{"formula": "interstitial O near the interface of amorphous HfO2 on amorphous SiO2", "case": "6.0 Å into the amorphous HfO2 from interface 1, bonded to 2 O at charge +2, bonded to 3 Hf at charge -2", "xc": "hybrid DFT (HSE06)", "remark": "one site in one model; this method missed its lab check", "effective correlation energy U (charge +1) [eV]": 0.07}
{"formula": "substitutional nitrogen impurity (N_O) in an amorphous oxide of Ga and Zn in the atomic ratio 1:2", "case": "O site with d(O–Ga) = 1.85 Å and d(O–Zn) = 2.01, 2.01, 2.10 Å in the defect-free cell, εF at CBM, μ = ½E(N2) and ½E(O2)", "xc": "DFT (r2SCAN)", "remark": "a learned potential made the glass; not checked against measurements, and a related check on crystals missed; one site in one model; may include the glass's own relaxation", "formation energy (charge +1) [eV]": 6.07, "formation energy (charge -1) [eV]": 3.45}
{"formula": "F at the Σ11 (113)[1-10] symmetric tilt grain boundary in fcc Al", "case": "Al-site substitution, solute areal density 1.08 nm⁻²", "xc": "PBEsol + Landauer transport", "remark": "the same calculation in r2SCAN missed its lab check on pure metals' clean boundaries; may not be converged", "specific resistance added to the clean boundary's [fΩ m²]": 0.062, "specific resistance [fΩ m²]": 0.352, "mean electron reflection probability [%]": 34.8, "Landauer conductance per area [×10¹⁵ S/m²]": 0.9888}
{"formula": "GaN(10-10), with one NH2 on each top Ga and one H on each top N", "case": "reaction N-H* + AlMe3 → N-AlMe2* + CH4 (first ligand exchange), 0.99 nm² cell", "xc": "RPBE//r2SCAN+rVV10", "remark": "r2SCAN+rVV10 missed its lab check on barriers", "activation barrier (from the adsorbed state) [eV]": 1.07, "transition-state energy (relative to the separated reactants) [eV]": 0.82, "reverse barrier (from the adsorbed products) [eV]": 1.96}